a vacancy of Pd in amorphous Pd80Si20, mean over sites
functional: RPBE on r²SCAN geometries
remark: not checked against measurements; a learned potential made the glass; sites were chosen for an easy hop of the host's atom
vacancy-mediated migration barrier of an adjacent Pd atom into the empty site: 0.31 eV